We ran DFT-PBEsol on YSc2InN4 (I-4m2) (-2% uniaxial strain along [001]) and found that its lowest optical phonon at the zone centre (negative if imaginary) is 130.1 cm⁻¹.